Formula; Case; Functional; Interatomic distance d_Si–O from the defect Si, averaged over 4 adjacent O atoms [Å]
m-zirconium dioxide; Si_{Zr}-La_{Zr} complex, charge state -1, C1 symmetry; PBEsol at r2SCAN's lattice; 1.669